DFT results

When the yttrium–magnesium complex (Y_{Hf}–Mg_{Hf}) in ZrHfO4 (Pc) (polar orthorhombic phase, Hf and Zr in alternate (001) planes, charge 0, spin 1/2, about C1 symmetry, nucleus: O with 2 Zr at 2.03 to 2.06 Å and 1 Y at 2.25 Å, 2.66 Å from the atom with the most spin) is calculated with DD-PBE0 on HSE06 geometries (remark: a lower, rearranged state exists), the Fermi contact hyperfine coupling a_iso of ¹⁷O is -5.28 MHz, the anisotropic ¹⁷O hyperfine coupling constant b (A∥ = a + 2b) is -4.86 MHz, the ¹⁷O CQ is 1.05 MHz and the spin-up minus spin-down electron count in the atom's Voronoi cell is 0.027 electrons.
When sulfur substituting for oxygen in monoclinic ZrO2 (charge +1, spin 1/2, on the O site with 3 Zr at a mean 2.09 Å, about C1 symmetry, nucleus: O with 4 Zr at 2.18 to 2.28 Å, 2.86 Å from the atom with the most spin) is calculated with r2SCAN on HSE06 geometries (remark: this charge is never the stable one; in a test radical the isotropic part was over 25% off the all-electron value), the Fermi contact hyperfine coupling a_iso of ¹⁷O is -19.4 MHz and the anisotropic ¹⁷O hyperfine coupling constant b (A∥ = a + 2b) is -7.83 MHz.
We ran DD-PBE0 on HSE06 geometries on the hafnium–hafnium complex (Hf_{Si}–Hf_{Si}) in alpha-quartz SiO2 (P3221) (charge +1, spin 1/2, about C1 symmetry, nucleus: O with 2 Hf at 2.08 to 2.14 Å, with the most spin) and found that its Fermi contact hyperfine coupling a_iso of ¹⁷O is -52.8 MHz, its anisotropic ¹⁷O hyperfine coupling constant b (A∥ = a + 2b) is -133 MHz, its ¹⁷O CQ is -15.7 MHz and its spin-up minus spin-down electron count in the atom's Voronoi cell is 0.924 electrons.
When La on Al's site next to interstitial O in α-Al2O3 (R-3c) (charge +2, spin 1, about C1 symmetry, nucleus: O with 3 Al at 1.85 to 1.94 Å, 1 O at 2.10 Å and 1 La at 2.25 Å, 2.1 Å from the atom with the most spin) is calculated with r2SCAN on HSE06 geometries (remark: in a test radical the isotropic part was over 25% off the all-electron value), the Fermi contact hyperfine coupling a_iso of ¹⁷O is -42.1 MHz and the anisotropic ¹⁷O hyperfine coupling constant b (A∥ = a + 2b) is -27.8 MHz.
When the copper–lanthanum complex (Cu_{i}–La_{Hf}) in monoclinic HfO2 (P21/c) (charge +1, spin 1/2, about C1 symmetry, nucleus: O with 1 Cu at 1.92 Å and 3 Hf at 2.13 to 2.21 Å, 1.92 Å from the atom with the most spin) is calculated with r2SCAN on HSE06 geometries (remark: in a test radical the isotropic part was over 25% off the all-electron value), the Fermi contact hyperfine coupling a_iso of ¹⁷O is -44.2 MHz and the anisotropic ¹⁷O hyperfine coupling constant b (A∥ = a + 2b) is -19.0 MHz.
We ran r2SCAN on HSE06 geometries on the beryllium–beryllium complex (Be_{Ga}–Be_{Ga}) in monoclinic Ga2O3 (charge -1, spin 1/2, on the Ga site with 4 O at a mean 1.84 Å and the Ga site with 4 O at a mean 1.84 Å, about Cs symmetry, nucleus: O with 3 Ga at 1.84 to 1.94 Å, 2.64 Å from the atom with the most spin) (remark: in a test radical the isotropic part was over 25% off the all-electron value) and found that its Fermi contact hyperfine coupling a_iso of ¹⁷O is -18.4 MHz and its anisotropic ¹⁷O hyperfine coupling constant b (A∥ = a + 2b) is -14.1 MHz.
When nickel substituting for titanium in rutile TiO2 (P42/mnm) (charge +2, spin 1, about Cs symmetry, nucleus: O with 1 Ni at 1.87 Å and 2 Ti at 1.93 to 2.10 Å, 2.6 Å from the atom with the most spin) is calculated with r2SCAN on HSE06 geometries (remark: a lower, rearranged state exists; the ground state is unsure; in a test radical the isotropic part was over 25% off the all-electron value), the Fermi contact hyperfine coupling a_iso of ¹⁷O is -5.79 MHz and the anisotropic ¹⁷O hyperfine coupling constant b (A∥ = a + 2b) is 2.89 MHz.
When the titanium–lanthanum complex (Ti_{Hf}–La_{Hf}) in HfSiO4 (I41/amd) (charge +1, spin 1, about C1 symmetry, nucleus: O with 1 Si at 1.64 Å and 1 Hf at 2.07 Å, with the most spin) is calculated with r2SCAN on HSE06 geometries (remark: in a test radical the isotropic part was over 25% off the all-electron value), the Fermi contact hyperfine coupling a_iso of ¹⁷O is -42.9 MHz and the anisotropic ¹⁷O hyperfine coupling constant b (A∥ = a + 2b) is -44.8 MHz.